First-principles data

We ran transition-state theory on HSE06-D3(BJ)//r2SCAN+rVV10 on the reaction O-MoCl4* + H2O2 → O-MoCl3(OOH)* + HCl (co-reactant's ligand exchange; following O-H* + MoCl5 → O-MoCl4* + HCl; the grafted Mo is bonded to one O of the surface) on α-cristobalite SiO2(101) with 4.9 single Si-OH groups per nm² (in-plane supercell area 1.63 nm²) (remark: r2SCAN+rVV10 missed its lab check on barriers; a lower path may exist; the products lie above the transition state; the saddle may be that of another motion) and found that its log10 of the rate coefficient in s⁻¹ for crossing the barrier out of the adsorbed state at 300 °C is 6.3 and its log10 of the rate coefficient in s⁻¹ for crossing the barrier out of the adsorbed state at 400 °C is 7.4.